MgTaIr2 in P4/mmm | HSE06 | electronic density of states near the Fermi level (within about 0.2 eV): 0.410 states/eV per atom | mean Fermi speed: 7.216 10⁵ m/s